Calculated properties

At the ωB97M-V/SMD//B3LYP-D4 level, the aqueous cleavage of the In-As bond of In(OH)2(H2O)-AsH2 (a cluster model of InAs) by acetic acid (3 further explicit waters, etchant at 1 mol/L, a path on which the metal first binds the new group) (remark: this method missed its lab check; includes the metal's uptake of water; the metal may hold too few waters) shows an electronic energy of the third transition state relative to the separated reactants (In-As breaks) of -47.8 kJ/mol.